DFT results

r2SCAN meta-GGA gives cubic perovskite lead metagermanate a lattice thermal conductivity anisotropy ratio κ_max/κ_min at 300 K (BTE, r2SCAN) of 1.00, a lattice thermal conductivity along the least conductive direction at 300 K (BTE, r2SCAN) of 3.97 W m⁻¹ K⁻¹, a r2SCAN average phonon linewidth-to-frequency ratio at 300 K of 5.7 %, a largest principal value of the r2SCAN BTE lattice thermal conductivity tensor at 300 K of 3.97 W m⁻¹ K⁻¹, a Λ_50 at 300 K (phonon BTE, r2SCAN) of 2.0 nm and a r2SCAN-BTE orientationally averaged lattice thermal conductivity at 300 K in the isotopically pure limit of 3.99 W m⁻¹ K⁻¹.